Calculated properties

Crystal	Symmetry	Theory	E − E_2H [meV/atom]
3R-MoTe₂	R3m, rhombohedral	r2SCAN+rVV10+SOC	3.79